Calculated properties

Calculations on Ru(C6H4O2)2(H2O)2⁻ (aq) (octahedral, doublet, ligand bound by 4 phenolic O; ligand, in any protonation state: catecholate) with ωB97M-V/SMD//B3LYP-D4 with no outer waters yield a lowest Wiberg bond order from Ru to the ligand's phenolic O of 0.44, a highest Wiberg bond order from Ru to the ligand's phenolic O of 0.56 and a Ru–O(water) Wiberg bond order of 0.25.